Calculated properties

Within HSE12s, tetragonal As3Pd4Sr2 (space group I-4m2) (remark: doubtful) is found to have a DOS near E_F (about ±0.2 eV) of 0.322 states/eV per atom.

A substitutional Bi impurity at the Fe site in L12 Fe3Ge (16.7% Bi) was studied in WC, where its DOS near E_F (about ±0.4 eV) equals 1.083 states/eV per atom, its near-E_F spin polarization equals -43.03 %, its total spin moment per cell equals 11.22 Bohr magnetons and its highest spin magnetic moment among all atomic sites equals 2.688 Bohr magnetons.

A substitutional Mn impurity at the vanadium site in trigonal AuPdS4V2 (space group P-3m1) (1 in 8) was studied in r2SCAN+rVV10, where its ΔE_sub equals 1.90 eV.

Within GGA-PBEsol, a substitutional Cs impurity at the Rb site in tetragonal Br5NiRb2 (space group I4mm) (1 in 8) is found to have a calculated highest occupied to lowest unoccupied eigenvalue gap of 0.189 eV and a calculated largest E_g near the Fermi energy of 0.265 eV.

A neutral vacant K site (18-fold site) in rhombohedral As2Au3K3 (space group R-3m) (32-atom cell, from the pure elements) was studied in GGA-PBEsol, where its defect formation enthalpy ΔH_f equals 1.86 eV.

Within HISS, a nanosheet of monoclinic Ga3In3SeTe5 (space group Cm) (2 layers) (remark: doubtful) is found to have a VBM depth below vacuum of 5.58 eV.

A neutral Zn-on-Sc antisite in ScZn2 (space group P6/mmm) (36-atom cell, Sc-rich) was studied in MACE-MPA-0 (machine-learned potential), where its defect formation enthalpy ΔH_f equals 1.77 eV.

A substitutional Ga impurity at the Ge site in hexagonal GePtZr (space group P63mc) (1 in 12) was studied in PET-OMat-S (machine-learned potential), where its ΔE_sub equals 0.00 eV.

Within GGA-PBEsol, In substituting for Ga in MgHfRhGa (space group F-43m) (1 in 8) is found to have a ΔE_sub of 0.68 eV.

Within GGA-PBEsol, a neutral vacant Te site (next to 2 Zn) in monoclinic Cd2SnTe5Zn2 (space group Cm) (30-atom cell, from the pure elements) is found to have a defect formation enthalpy ΔH_f of 0.78 eV.

Within r²SCAN, a substitutional P impurity at the Te site in tetragonal OSr2Te (space group P4/nmm) (1 in 8) is found to have a total spin moment per cell of 1 Bohr magnetons.

trigonal Ga23GeS12Se12 (space group P31m) was studied in r2SCAN-L, where its highest spin magnetic moment among all atomic sites equals 0.182 Bohr magnetons.

orthorhombic Al4CuNi2Pt (space group Pmmm) was studied in GGA-PBEsol, where its DOS near E_F (about ±0.4 eV) equals 0.324 states/eV per atom.

A neutral vacant F site in rhombohedral CdF6Rh (space group R-3) (32-atom cell) was studied in HSE (remark: doubtful), where its calculated largest E_g near the Fermi energy equals 1.508 eV.

A neutral vacant O site (site 1 of 2) in tetragonal Ba2MnO6Re (space group I4/mmm) (30-atom cell) was studied in GGA-PBEsol (remark: doubtful), where its average outward breathing displacement of the defect's nearest neighbours equals 0.044 Å and its displacement d_max of the most displaced host atom equals 0.191 Å.

Within vdW-DF-C09, cubic spinel zinc germanate (space group Fd-3m) is found to have a formation energy from the elements of -1.69 eV per atom.

The (101) surface of Nb2Rh (space group I4/mcm) (6.0 Å film) was studied in r2SCAN+SOC, where its DOS near E_F (about ±0.2 eV) equals 0.992 states/eV per atom.

The (10-10) facet of rhombohedral AuH2Li (space group R-3m) (9.1 Å film) was studied in sX-LDA (remark: doubtful: it includes the strain energy of another functional's geometry), where its γ_surf equals 0.60 J/m^2.

A neutral Mg-on-Se antisite defect in rhombohedral MgSe2 (space group R-3m) (24-atom cell, Se-rich) was studied in PET-OMAD-S (machine-learned potential), where its defect formation enthalpy ΔH_f equals 3.60 eV.

The (11-20) facet of trigonal GaGeY (space group P3m1) (4.1 Å film) was studied in DFT-LDA, where its DOS near E_F (about ±0.2 eV) equals 0.600 states/eV per atom.

La3In3Sc2O12 (space group R3) was studied in r2SCAN50 (remark: doubtful: it includes the strain energy of another functional's geometry), where its E_mix (ref. In3ScO6 and La3ScO6, both R-3) equals 56.08 meV atom⁻¹.

The (0001) facet of hexagonal Pt3U (space group P63/mmc) (7.4 Å film) was studied in HSE, where its DOS near E_F (about ±0.2 eV) equals 0.111 states/eV per atom, its near-E_F spin polarization equals 4.32 % and its highest spin magnetic moment among all atomic sites equals 1.922 Bohr magnetons.

Within HSE, a (001)-oriented film of Mo2NbV6 (about 9 Å thick (on the ordered crystal's own axes), with Cr for the outermost V) is found to have a work function Φ of 3.95 eV.

Within PET-OMat-S+D3(BJ) (machine-learned potential), the (11-20) facet of rhombohedral Cd3MgTe5Zn (space group R3m) (6.8 Å film) is found to have a γ_surf of 0.40 J/m^2.